Simulation summary

Q: What does MACE-MPA-0+D3(BJ) (machine-learned potential) give for antiperovskite Sr₃SnO?
A: The average volume per atom is 26.5 Å³/atom.